crystal & space group & theory & p-type DOS effective mass m$_d$* at the G₀W₀ level [m_e] \\
\hline
CaAl$_2$P$_2$ & #194 & G₀W₀@r2SCAN, with spin-orbit coupling where it matters, at 300 K & 0.44 \\
tetragonal perovskite SrHfO$_3$ & - & G₀W₀@r2SCAN, with spin-orbit coupling where it matters, at 300 K & 6.00 \\